titanium interstitial in amorphous In2O3 (charge +4, Fermi level at mid-gap, mean over cells' lowest sites) was studied in r²SCAN+rVV10 on r²SCAN geometries (remark: not checked against measurements; a learned potential made the glass), where its solution energy relative to bulk Ti equals -9.80 eV and its solution energy with a gas-phase Ti atom as reference equals -14.67 eV.
A C atom (bonded to 2 H and C, and to N of the surface) of intact adsorbed C2H4 on β-Si3N4 (0001) surface without adsorbates (coverage 0.67 per nm²) was studied in r²SCAN ΔSCF on r²SCAN+rVV10 geometries (remark: its lab check passed, but had no case like this; the surface is metastable, as it has a lower form), where its BE(C 1s) relative to E_vac of the surface prior to adsorption (single-line experimental calibration) equals 291.43 eV.